Relaxed structures from a DFT study of Re on Ge's site in Ge4Se3S (P-1)

They can include metastable forms and reference structures, such as a clean host or a free molecule. Learned potentials proposed many of the starting structures, and made any amorphous part.

A periodic cell (Ge31ReS8Se24, charge +2, atomic moments summing to 2.6 μB), relaxed in r2SCAN+rVV10:
64
Lattice="-11.7588 0.0165 -0.0215 3.5389 -2.9523 -10.8487 -3.7098 -11.5476 0.0072" pbc="T T T"
Ge -11.777 -13.627 -9.706
Ge -6.898 -7.607 -9.55
Se -0.007 -11.029 -9.534
Ge -9.184 -10.571 -9.488
Ge -1.055 -7.785 -9.471
Ge 1.371 -4.958 -9.45
Ge -5.893 -13.27 -9.418
Ge -4.508 -4.687 -9.385
Se -2.485 -13.965 -9.285
Ge -3.514 -10.579 -9.32
Se -9.383 -8.047 -9.3
Se -1.125 -5.279 -9.151
Se -7.042 -5.038 -9.153
Se -8.382 -13.693 -9.128
Se -3.532 -8.072 -9.111
Se -5.979 -10.806 -8.797
Re -11.921 -10.936 -7.174
S -9.432 -10.825 -7.064
S -9.96 -5.269 -7.073
Se -7.732 -1.989 -7.133
S -2.536 -11.133 -7.05
Se -0.454 -8.46 -7.017
Se -6.521 -7.761 -6.962
S -4.026 -5.061 -7.029
Se -1.648 -2.249 -6.992
Ge -9.768 -7.7 -6.788
Ge 0.888 -1.983 -6.772
Ge -8.945 -13.188 -6.653
Ge -7.663 -4.804 -6.662
Ge -1.636 -4.764 -6.675
Ge -3.975 -7.427 -6.62
Ge -6.489 -10.127 -6.106
Ge -2.036 -6.932 -4.152
Ge -11.318 -3.962 -4.168
Ge -4.352 -9.806 -4.145
Ge -10.34 -9.7 -4.105
Ge -7.959 -6.827 -4.127
Ge -5.461 -3.876 -4.122
Ge -3.129 -1.15 -4.132
Ge -9.012 -1.143 -4.122
S -7.921 -9.283 -3.873
Se -5.42 -6.442 -3.889
Se -10.193 -12.25 -3.803
Se -4.301 -12.29 -3.84
S -2.016 -9.357 -3.825
Se -11.275 -6.511 -3.847
S -8.923 -3.552 -3.822
S -3.062 -3.542 -3.809
Se -4.937 -9.331 -1.744
Se -2.504 -6.437 -1.677
Se -11.836 -3.583 -1.666
Se -10.777 -9.355 -1.622
Se -8.366 -6.442 -1.629
Se -5.955 -3.57 -1.613
Se -9.42 -0.674 -1.646
Se -3.553 -0.657 -1.645
Ge -13.311 -9.691 -1.463
Ge -7.426 -9.682 -1.459
Ge -5.02 -6.77 -1.407
Ge -8.48 -3.887 -1.438
Ge -2.608 -3.903 -1.433
Ge -10.869 -6.823 -1.349
Ge -0.155 -1.081 -1.339
Ge -6.045 -1.04 -1.301

A periodic cell (Ge31ReS8Se24, charge +4, atomic moments summing to 0.9 μB), relaxed in r2SCAN+rVV10:
64
Lattice="-11.7588 0.0165 -0.0215 3.5389 -2.9523 -10.8487 -3.7098 -11.5476 0.0072" pbc="T T T"
Ge -3.91 -10.284 -9.99
Se 0.083 -11.149 -9.729
Ge -11.8 -13.847 -9.597
Ge -6.923 -7.577 -9.584
Ge -5.901 -13.219 -9.455
Ge -1.165 -7.748 -9.511
Ge -8.904 -10.569 -9.425
Ge 1.344 -5.046 -9.427
Ge -4.472 -4.668 -9.386
Se -2.478 -14.039 -9.275
Se -9.372 -8.097 -9.348
Se -3.633 -7.931 -9.152
Se -7.045 -4.99 -9.187
Se -8.376 -13.674 -9.137
Se -1.142 -5.269 -9.1
Se -6.157 -10.731 -8.913
Re -11.876 -11.021 -7.494
S -9.492 -10.84 -7.061
Se -0.447 -8.586 -7.123
S -9.943 -5.369 -7.066
Se -7.72 -1.957 -7.088
S -2.316 -11.258 -6.998
Se -6.583 -7.673 -6.96
S -4.048 -4.983 -7.006
Se -1.602 -2.135 -7.009
Ge -9.791 -7.796 -6.843
Ge 0.944 -2.055 -6.768
Ge -8.9 -13.207 -6.661
Ge -7.613 -5.023 -6.685
Ge -4.027 -7.347 -6.598
Ge -1.665 -4.658 -6.616
Ge -6.537 -10.009 -5.806
Ge -2.066 -6.889 -4.178
Ge -6.835 -12.66 -4.117
Ge -4.358 -9.804 -4.095
Ge -10.366 -9.73 -4.135
Ge -7.965 -6.82 -4.104
Ge -11.287 -3.952 -4.135
Ge -5.499 -3.814 -4.111
Ge -8.99 -1.215 -4.095
S -7.907 -9.272 -3.85
S -2.045 -9.329 -3.912
Se -5.461 -6.406 -3.896
Se -10.176 -12.261 -3.783
Se -4.289 -12.277 -3.816
Se -11.311 -6.504 -3.81
S -3.079 -3.494 -3.833
S -8.895 -3.623 -3.732
Se -10.801 -9.371 -1.655
Se -4.935 -9.317 -1.731
Se -2.549 -6.388 -1.715
Se -5.944 -3.573 -1.579
Se -11.86 -3.528 -1.639
Se -9.396 -0.655 -1.628
Se -3.524 -0.662 -1.626
Ge -13.337 -9.672 -1.537
Se -8.455 -6.436 -1.526
Ge -2.644 -3.845 -1.454
Ge -7.396 -9.719 -1.43
Ge -5.037 -6.751 -1.442
Ge -8.485 -3.831 -1.353
Ge -10.982 -6.871 -1.326
Ge -6.029 -1.03 -1.271
Ge -0.109 -1.035 -1.335

A periodic cell (Ge31ReS8Se24, charge -3), relaxed in r2SCAN+rVV10 with forces of up to 0.15 eV/Å left:
64
Lattice="-11.7588 0.0165 -0.0215 3.5389 -2.9523 -10.8487 -3.7098 -11.5476 0.0072" pbc="T T T"
Ge -5.858 -13.548 -9.554
Ge -7.001 -7.816 -9.546
Ge -4.516 -4.92 -9.492
Ge -11.801 -13.237 -9.369
Ge -3.42 -10.635 -9.437
Se -8.377 -13.923 -9.344
Se -5.985 -11.009 -9.337
Ge -9.584 -10.66 -9.259
Se -3.525 -8.066 -9.259
Ge -0.979 -7.79 -9.339
Se -7.038 -5.274 -9.281
Ge 1.387 -4.729 -9.346
Se -1.105 -5.226 -9.154
Se -2.513 -13.732 -9.087
Se -9.467 -8.134 -9.04
Se -0.234 -10.918 -8.381
S -8.75 -11.108 -7.065
Se -6.465 -8.133 -7.06
S -4.091 -5.198 -7.119
Se -1.82 -2.266 -7.053
S -3.304 -10.765 -7.017
S -9.95 -5.064 -7.049
Se -7.514 -2.406 -7.032
Ge -6.314 -10.686 -6.815
Se -0.673 -7.998 -6.784
Ge -3.966 -7.63 -6.787
Ge -7.556 -4.889 -6.765
Ge -4.972 -1.979 -6.836
Ge -1.727 -4.764 -6.681
Ge -2.952 -13.052 -6.545
Ge -9.85 -7.545 -6.448
Re -1.056 -10.406 -5.925
Ge -10.62 -9.917 -5.045
Ge -12.393 -12.238 -4.484
Ge -1.999 -6.841 -4.32
Ge 0.492 -3.888 -4.22
Ge -6.885 -12.613 -4.093
Ge -4.607 -9.603 -4.094
S -2.084 -9.327 -4.052
Ge -7.82 -7.1 -4.128
Ge -5.513 -3.874 -4.119
Se -9.997 -12.344 -3.941
Se -4.376 -12.165 -3.862
Se -11.246 -6.4 -3.917
S -8.944 -3.487 -3.944
Se -5.333 -6.44 -3.836
S -3.123 -3.494 -3.811
S -7.551 -9.387 -3.744
Se -10.747 -9.359 -2.093
Se -9.39 -0.578 -1.955
Ge -13.179 -9.624 -1.658
Se -8.352 -6.437 -1.676
Se -2.413 -6.412 -1.711
Se -11.843 -3.499 -1.717
Ge -8.558 -3.871 -1.608
Se -6.006 -3.564 -1.631
Se -3.536 -0.649 -1.598
Se -4.739 -9.31 -1.549
Ge -2.595 -3.882 -1.468
Ge -7.319 -9.604 -1.433
Ge -10.839 -6.956 -1.428
Ge -4.896 -6.772 -1.355
Ge -6.073 -0.98 -1.425
Ge -0.095 -0.979 -1.421

A periodic cell (Ge31ReS8Se24, charge -3, atomic moments summing to 1.5 μB), relaxed in r2SCAN+rVV10 with forces of up to 0.22 eV/Å left:
64
Lattice="-11.7588 0.0165 -0.0215 3.5389 -2.9523 -10.8487 -3.7098 -11.5476 0.0072" pbc="T T T"
Ge -6.974 -7.758 -9.573
Ge -5.824 -13.496 -9.539
Ge -4.476 -4.874 -9.486
Ge -0.997 -7.7 -9.425
Ge 1.41 -4.735 -9.381
Se -8.341 -13.88 -9.303
Ge -11.774 -13.179 -9.335
Se -5.926 -10.965 -9.27
Ge -9.559 -10.631 -9.25
Ge -3.363 -10.617 -9.349
Se -7.001 -5.218 -9.283
Se -3.527 -8.06 -9.24
Se -1.101 -5.135 -9.203
Se -2.469 -13.761 -9.055
Se -9.468 -8.079 -9.136
Se -0.194 -10.83 -8.362
Se -6.494 -8.082 -7.076
S -4.041 -5.178 -7.111
S -9.867 -5.134 -7.05
S -8.739 -11.037 -7.041
Se -7.507 -2.371 -7.002
Se -1.785 -2.25 -7.034
S -3.21 -10.789 -6.919
Se -0.704 -7.83 -6.896
Ge -6.345 -10.625 -6.76
Ge -3.985 -7.609 -6.767
Ge -7.469 -4.876 -6.753
Ge -4.973 -1.914 -6.787
Ge -1.669 -4.786 -6.677
Ge -9.957 -7.538 -6.618
Ge -3.004 -13.132 -6.527
Re -0.989 -10.223 -5.928
Ge -10.646 -10.024 -4.752
Ge -12.559 -12.273 -4.704
Ge -2.059 -6.793 -4.187
Ge -11.17 -3.949 -4.192
Ge -6.939 -12.605 -4.08
Ge -4.601 -9.613 -4.108
Ge -7.878 -7.089 -4.108
Ge -5.51 -3.906 -4.12
S -2.087 -9.25 -4.045
Se -10.059 -12.407 -3.933
Se -11.303 -6.473 -3.861
S -8.864 -3.787 -3.866
Se -4.406 -12.162 -3.844
S -7.609 -9.404 -3.799
Se -5.37 -6.46 -3.834
S -3.119 -3.497 -3.806
Se -10.787 -9.425 -2.023
Se -9.432 -0.587 -1.996
Se -2.459 -6.39 -1.653
Se -11.833 -3.511 -1.712
Ge -13.244 -9.671 -1.644
Se -4.786 -9.316 -1.554
Se -8.338 -6.588 -1.606
Ge -8.543 -4.011 -1.575
Se -5.994 -3.602 -1.636
Se -3.559 -0.663 -1.588
Ge -7.373 -9.623 -1.48
Ge -2.598 -3.833 -1.467
Ge -10.842 -6.996 -1.392
Ge -6.108 -1.021 -1.429
Ge -0.089 -0.982 -1.409
Ge -4.956 -6.781 -1.348

A periodic cell (Ge31ReS8Se24, charge -2, atomic moments summing to 0.8 μB), relaxed in r2SCAN+rVV10 with forces of up to 0.15 eV/Å left:
64
Lattice="-11.7588 0.0165 -0.0215 3.5389 -2.9523 -10.8487 -3.7098 -11.5476 0.0072" pbc="T T T"
Ge -5.822 -13.513 -9.553
Ge -6.983 -7.77 -9.584
Ge -4.476 -4.884 -9.492
Ge -3.349 -10.65 -9.352
Ge -1.003 -7.787 -9.381
Ge 1.41 -4.786 -9.376
Se -8.34 -13.885 -9.325
Ge -11.77 -13.217 -9.346
Se -5.916 -10.987 -9.296
Ge -9.56 -10.643 -9.252
Se -7.003 -5.231 -9.298
Se -3.534 -8.093 -9.248
Se -1.089 -5.225 -9.17
Se -2.48 -13.794 -9.096
Se -9.479 -8.09 -9.137
Se -0.195 -10.887 -8.351
Se -6.493 -8.093 -7.091
S -9.88 -5.162 -7.054
S -4.065 -5.189 -7.119
S -8.74 -11.053 -7.049
Se -7.508 -2.391 -7.015
Se -1.777 -2.269 -7.047
S -3.205 -10.846 -6.92
Ge -6.351 -10.639 -6.788
Se -0.701 -7.944 -6.821
Ge -3.989 -7.62 -6.78
Ge -7.472 -4.893 -6.776
Ge -4.979 -1.933 -6.814
Ge -1.7 -4.791 -6.676
Ge -2.988 -13.205 -6.593
Ge -9.932 -7.56 -6.615
Re -0.988 -10.315 -5.91
Ge -10.619 -9.992 -4.768
Ge -12.462 -12.259 -4.477
Ge -7.852 -7.068 -4.181
Ge -2.038 -6.799 -4.247
Ge 0.467 -3.877 -4.192
Ge -6.873 -12.637 -4.108
Ge -4.583 -9.631 -4.132
S -2.084 -9.281 -4.051
Ge -5.485 -3.924 -4.135
Se -10.046 -12.379 -3.919
Se -4.37 -12.191 -3.855
Se -11.279 -6.399 -3.897
S -8.966 -3.457 -3.948
S -7.613 -9.371 -3.819
Se -5.351 -6.466 -3.847
S -3.101 -3.516 -3.807
Se -10.773 -9.367 -2.071
Se -9.418 -0.567 -1.959
Ge -13.222 -9.62 -1.659
Se -8.368 -6.43 -1.716
Se -2.45 -6.415 -1.682
Se -6.001 -3.577 -1.653
Se -11.85 -3.504 -1.704
Se -4.786 -9.328 -1.588
Ge -8.557 -3.866 -1.616
Se -3.55 -0.641 -1.622
Ge -7.369 -9.6 -1.502
Ge -2.611 -3.874 -1.458
Ge -10.846 -6.927 -1.439
Ge -4.945 -6.797 -1.359
Ge -6.072 -1.013 -1.394
Ge -0.12 -0.977 -1.408

A periodic cell (Ge31ReS8Se24, charge +3, atomic moments summing to 1.8 μB), relaxed in r2SCAN+rVV10 with forces of up to 0.13 eV/Å left:
64
Lattice="-11.7588 0.0165 -0.0215 3.5389 -2.9523 -10.8487 -3.7098 -11.5476 0.0072" pbc="T T T"
Ge -11.79 -13.412 -9.498
Ge -3.501 -10.503 -9.472
Ge -6.938 -7.627 -9.546
Ge -5.804 -13.413 -9.443
Ge -9.333 -10.613 -9.402
Ge -1.062 -7.755 -9.394
Ge 1.394 -4.857 -9.357
Ge -4.451 -4.765 -9.378
Se -5.988 -10.888 -9.199
Se -9.45 -8.062 -9.229
Se -3.582 -7.997 -9.185
Se -6.995 -5.081 -9.23
Se -8.308 -13.785 -9.135
Se -1.104 -5.223 -9.108
Se -2.451 -13.851 -8.98
Se -0.105 -10.969 -8.974
S -8.852 -10.868 -7.041
S -3.122 -10.854 -7.044
Se -6.545 -7.932 -7.022
S -9.908 -5.271 -7.046
S -4.023 -5.107 -7.015
Se -0.637 -8.187 -6.858
Se -7.551 -2.287 -6.944
Se -1.602 -2.22 -6.905
Ge -6.479 -10.473 -6.688
Ge -9.837 -7.699 -6.722
Ge -4.018 -7.526 -6.678
Ge -7.541 -4.915 -6.731
Ge -8.726 -13.256 -6.618
Ge -2.866 -13.153 -6.592
Ge -0.824 -10.686 -6.568
Ge -1.618 -4.791 -6.629
Re -8.73 -1.372 -4.91
Ge -10.194 -9.599 -4.168
Ge -7.882 -6.901 -4.166
Ge -5.391 -3.973 -4.195
Se -10.183 -12.237 -4.124
Ge 0.307 -4.008 -4.129
S -8.968 -3.557 -4.106
Ge -3.193 -1.139 -4.082
Ge -4.498 -9.655 -4.019
Ge -2.133 -6.851 -4.045
Se -4.442 -12.228 -3.841
S -7.835 -9.304 -3.784
S -2.102 -9.245 -3.806
Se -11.344 -6.483 -3.825
Se -5.367 -6.499 -3.796
S -3.05 -3.556 -3.727
Se -9.365 -0.714 -2.492
Se -10.752 -9.356 -1.687
Se -8.397 -6.331 -1.686
Ge -8.541 -3.784 -1.685
Se -6.04 -3.524 -1.705
Ge -13.254 -9.853 -1.599
Se -11.817 -3.578 -1.646
Ge -6.219 -1.023 -1.555
Se -3.69 -0.647 -1.597
Se -4.931 -9.356 -1.495
Se -2.501 -6.452 -1.527
Ge 0.029 -1.064 -1.481
Ge -7.474 -9.659 -1.398
Ge -10.875 -6.807 -1.334
Ge -5.013 -6.81 -1.281
Ge -2.604 -3.907 -1.347

A periodic cell (Ge31ReS8Se24, charge +1, atomic moments summing to 1.7 μB), relaxed in r2SCAN+rVV10 with forces of up to 0.15 eV/Å left:
64
Lattice="-11.7588 0.0165 -0.0215 3.5389 -2.9523 -10.8487 -3.7098 -11.5476 0.0072" pbc="T T T"
Ge -11.784 -13.406 -9.469
Ge -3.49 -10.513 -9.456
Ge -6.938 -7.643 -9.543
Ge -5.797 -13.429 -9.431
Ge -9.354 -10.612 -9.403
Ge -1.056 -7.751 -9.415
Ge -4.445 -4.787 -9.371
Ge 1.396 -4.821 -9.356
Se -5.991 -10.9 -9.198
Se -9.449 -8.065 -9.228
Se -3.579 -7.995 -9.182
Se -6.989 -5.102 -9.216
Se -8.306 -13.801 -9.133
Se -1.102 -5.213 -9.117
Se -2.443 -13.828 -8.946
Se -0.114 -10.965 -8.948
S -8.853 -10.89 -7.047
S -3.134 -10.849 -7.04
Se -6.54 -7.951 -7.025
S -9.908 -5.264 -7.045
S -4.021 -5.114 -7.008
Se -0.647 -8.173 -6.88
Se -7.534 -2.293 -6.924
Se -1.595 -2.204 -6.899
Ge -6.478 -10.488 -6.695
Ge -9.854 -7.697 -6.708
Ge -4.013 -7.525 -6.674
Ge -7.535 -4.911 -6.699
Ge -8.694 -13.282 -6.617
Ge -1.615 -4.769 -6.628
Ge -2.826 -13.15 -6.51
Ge -0.837 -10.699 -6.509
Re -8.762 -1.354 -4.937
Ge -10.221 -9.734 -4.188
Ge -11.299 -4.002 -4.245
Se -10.152 -12.295 -4.061
Ge -7.912 -6.913 -4.149
Ge -2.11 -6.834 -4.099
Ge -5.452 -3.927 -4.105
S -8.913 -3.572 -4.057
Ge -3.218 -1.105 -4.075
Ge -4.515 -9.628 -4.041
Se -4.451 -12.191 -3.869
Se -11.321 -6.508 -3.855
S -7.858 -9.319 -3.785
S -2.11 -9.228 -3.836
Se -5.4 -6.476 -3.798
S -3.086 -3.521 -3.744
Se -9.386 -0.699 -2.511
Se -10.785 -9.371 -1.705
Se -8.417 -6.36 -1.68
Se -11.81 -3.571 -1.742
Ge -13.283 -9.85 -1.631
Se -2.514 -6.422 -1.588
Ge -8.531 -3.8 -1.635
Se -6.002 -3.548 -1.639
Se -3.675 -0.624 -1.596
Se -4.941 -9.332 -1.529
Ge 0.023 -1.069 -1.521
Ge -6.211 -1.027 -1.501
Ge -7.485 -9.637 -1.401
Ge -10.902 -6.822 -1.366
Ge -2.581 -3.872 -1.389
Ge -5.021 -6.786 -1.291

A periodic cell (Ge31ReS8Se24, charge -1), relaxed in r2SCAN+rVV10 with forces of up to 0.18 eV/Å left:
64
Lattice="-11.7588 0.0165 -0.0215 3.5389 -2.9523 -10.8487 -3.7098 -11.5476 0.0072" pbc="T T T"
Ge -6.933 -7.663 -9.519
Ge -5.758 -13.485 -9.406
Ge -11.724 -13.436 -9.41
Ge -9.364 -10.621 -9.382
Ge -3.45 -10.554 -9.44
Ge -1.009 -7.752 -9.383
Ge -4.444 -4.823 -9.379
Ge 1.421 -4.772 -9.344
Se -8.288 -13.835 -9.158
Se -5.965 -10.942 -9.229
Se -9.442 -8.067 -9.195
Se -3.549 -8.011 -9.21
Se -6.979 -5.135 -9.183
Se -1.084 -5.2 -9.134
Se -2.396 -13.803 -8.909
Se -0.093 -10.997 -8.91
S -8.818 -10.929 -7.045
S -3.155 -10.821 -7.042
Se -6.492 -8.025 -7.026
S -9.913 -5.224 -7.029
S -4.011 -5.145 -7.02
Se -0.638 -8.163 -6.873
Se -7.493 -2.318 -6.888
Se -1.585 -2.226 -6.898
Ge -6.435 -10.56 -6.732
Ge -9.891 -7.649 -6.675
Ge -3.969 -7.567 -6.71
Ge -8.648 -13.339 -6.638
Ge -7.522 -4.894 -6.636
Ge -1.6 -4.767 -6.645
Ge -2.711 -13.102 -6.41
Ge -0.853 -10.829 -6.402
Re -12.46 -12.839 -4.997
Ge -11.224 -3.952 -4.277
Ge -10.218 -9.761 -4.215
Ge -7.912 -6.899 -4.177
Ge -6.961 -12.622 -4.091
Ge -2.098 -6.815 -4.108
Ge -5.462 -3.898 -4.093
S -8.86 -3.58 -4.089
Se -10.14 -12.289 -4.04
Ge -4.522 -9.605 -4.047
Se -11.317 -6.49 -3.862
Se -4.494 -12.153 -3.845
S -7.848 -9.305 -3.795
S -2.119 -9.197 -3.816
Se -5.404 -6.453 -3.802
S -3.091 -3.494 -3.749
Se -9.416 -0.704 -2.547
Se -11.798 -3.543 -1.773
Se -10.786 -9.379 -1.736
Se -8.417 -6.347 -1.699
Ge -13.299 -9.888 -1.633
Se -2.505 -6.375 -1.593
Ge -8.558 -3.773 -1.649
Se -6.014 -3.519 -1.644
Se -3.715 -0.596 -1.609
Se -4.943 -9.299 -1.541
Ge -6.252 -0.981 -1.482
Ge 0.023 -1.022 -1.52
Ge -7.491 -9.613 -1.413
Ge -10.896 -6.835 -1.385
Ge -2.563 -3.827 -1.401
Ge -5.017 -6.756 -1.299

A periodic cell (Ge31ReS8Se24, atomic moments summing to 0.9 μB), relaxed in r2SCAN+rVV10 with forces of up to 0.13 eV/Å left:
64
Lattice="-11.7588 0.0165 -0.0215 3.5389 -2.9523 -10.8487 -3.7098 -11.5476 0.0072" pbc="T T T"
Ge -11.769 -13.449 -9.469
Ge -6.938 -7.649 -9.539
Ge -5.769 -13.444 -9.399
Ge -9.362 -10.626 -9.388
Ge -3.49 -10.526 -9.443
Ge -1.046 -7.744 -9.403
Ge -4.441 -4.795 -9.37
Ge 1.395 -4.793 -9.36
Se -5.996 -10.906 -9.196
Se -9.446 -8.073 -9.228
Se -3.575 -7.996 -9.186
Se -6.988 -5.11 -9.216
Se -8.286 -13.811 -9.133
Se -1.106 -5.201 -9.116
Se -0.121 -10.992 -8.958
Se -2.416 -13.825 -8.91
S -8.857 -10.907 -7.036
S -3.152 -10.83 -7.036
Se -6.533 -7.959 -7.025
S -9.906 -5.261 -7.05
S -4.029 -5.12 -7.005
Se -0.64 -8.186 -6.88
Se -7.488 -2.283 -6.943
Se -1.574 -2.203 -6.882
Ge -6.485 -10.5 -6.697
Ge -9.86 -7.69 -6.705
Ge -4.003 -7.532 -6.681
Ge -7.53 -4.891 -6.696
Ge -8.656 -13.315 -6.607
Ge -1.618 -4.751 -6.626
Ge -0.851 -10.756 -6.521
Ge -2.747 -13.12 -6.413
Re -8.765 -1.357 -5.004
Ge -11.26 -3.99 -4.277
Ge -10.226 -9.761 -4.191
Ge -7.918 -6.913 -4.157
Ge -6.974 -12.631 -4.069
Ge -2.1 -6.842 -4.105
Ge -5.462 -3.913 -4.096
S -8.888 -3.579 -4.083
Se -10.168 -12.302 -4.022
Ge -4.527 -9.615 -4.047
Se -4.506 -12.162 -3.852
Se -11.316 -6.509 -3.861
S -7.859 -9.315 -3.787
S -2.113 -9.23 -3.831
Se -5.405 -6.468 -3.803
S -3.095 -3.506 -3.75
Se -9.423 -0.714 -2.535
Se -11.805 -3.558 -1.778
Se -10.789 -9.385 -1.714
Se -8.42 -6.364 -1.686
Ge -8.533 -3.791 -1.651
Ge -13.297 -9.889 -1.632
Se -2.508 -6.402 -1.598
Se -6.003 -3.538 -1.637
Se -3.716 -0.614 -1.592
Se -4.947 -9.311 -1.539
Ge -6.249 -1.003 -1.462
Ge 0.003 -1.036 -1.531
Ge -7.494 -9.629 -1.401
Ge -10.905 -6.835 -1.378
Ge -2.566 -3.852 -1.403
Ge -5.019 -6.768 -1.298

A periodic cell (Ge31ReS8Se24, charge +2, atomic moments summing to 2.5 μB), relaxed in r2SCAN+rVV10 with forces of up to 0.14 eV/Å left:
64
Lattice="-11.7588 0.0165 -0.0215 3.5389 -2.9523 -10.8487 -3.7098 -11.5476 0.0072" pbc="T T T"
Ge -11.785 -13.413 -9.508
Ge -3.502 -10.51 -9.479
Ge -6.933 -7.63 -9.545
Ge -5.805 -13.423 -9.44
Ge -9.335 -10.61 -9.402
Ge -1.052 -7.757 -9.41
Ge 1.4 -4.851 -9.358
Ge -4.445 -4.781 -9.37
Se -5.992 -10.896 -9.189
Se -9.441 -8.063 -9.216
Se -3.576 -8.002 -9.181
Se -6.986 -5.09 -9.213
Se -8.303 -13.801 -9.113
Se -1.097 -5.223 -9.108
Se -2.451 -13.843 -8.985
Se -0.111 -10.967 -8.982
S -8.862 -10.874 -7.04
S -3.116 -10.853 -7.046
Se -6.541 -7.947 -7.027
S -9.906 -5.261 -7.044
S -4.018 -5.116 -7.006
Se -0.634 -8.185 -6.869
Se -7.55 -2.291 -6.947
Se -1.602 -2.217 -6.902
Ge -6.484 -10.48 -6.683
Ge -9.836 -7.688 -6.704
Ge -4.015 -7.531 -6.675
Ge -7.535 -4.908 -6.706
Ge -8.726 -13.261 -6.6
Ge -2.868 -13.156 -6.592
Ge -0.815 -10.682 -6.573
Ge -1.618 -4.791 -6.625
Re -8.74 -1.372 -4.91
Ge -10.21 -9.628 -4.166
Ge -7.895 -6.905 -4.16
Ge -5.408 -3.962 -4.165
Ge 0.35 -4.009 -4.16
Se -10.193 -12.256 -4.089
Ge -2.122 -6.841 -4.074
S -8.947 -3.558 -4.071
Ge -3.198 -1.126 -4.083
Ge -4.496 -9.643 -4.039
Se -4.442 -12.213 -3.858
S -7.853 -9.311 -3.786
S -2.097 -9.234 -3.824
Se -11.33 -6.486 -3.831
Se -5.382 -6.495 -3.805
S -3.057 -3.546 -3.742
Se -9.385 -0.704 -2.484
Se -10.775 -9.361 -1.689
Se -8.401 -6.35 -1.686
Se -11.817 -3.57 -1.686
Se -6.018 -3.538 -1.69
Ge -13.277 -9.846 -1.615
Se -2.506 -6.435 -1.563
Ge -8.529 -3.798 -1.625
Se -3.68 -0.636 -1.608
Se -4.942 -9.341 -1.525
Ge 0.017 -1.056 -1.5
Ge -6.211 -1.028 -1.504
Ge -7.482 -9.65 -1.396
Ge -2.598 -3.89 -1.368
Ge -10.884 -6.811 -1.339
Ge -5.018 -6.794 -1.292
